{"compound": "(100)-oriented NbCoAl surface", "space_group": "Pnma, No. 62", "system": "thickness t = 9.0 Å", "method": "r²SCAN", "vacuum work function [eV]": 4.2}